Simulation summary

Rh₂Sr₃O₆ [R3̄c, rhombohedral] by r2SCAN meta-GGA => elastic constant (C11) 209 GPa, elastic constant (C12) 79.0 GPa, elastic constant (C13) 74.5 GPa, elastic constant (C33) 269 GPa, elastic constant (C44) 53.8 GPa, elastic constant (C14) 13.5 GPa
Ir₂MgLa₂ [C2/c, monoclinic] by r2SCAN meta-GGA => elastic constant (C44) 28.6 GPa, elastic constant (C55) 34.6 GPa, elastic constant (C66) 33.2 GPa, elastic constant (C15) -10.8 GPa, elastic constant (C25) 13.0 GPa, elastic constant (C35) 5.8 GPa